Computed values

## AgF$_{4}$Na (space group I4/mcm, #140)
r2SCAN results
electric field gradient V$_{zz}$ at F: 20.8 ×10²¹ V/m²
asymmetry parameter of the electric field gradient at F: 0.05

## MnNiRuGa (space group F-43m)
r2SCAN results
magnetic moment: 1.03 Bohr magnetons per atom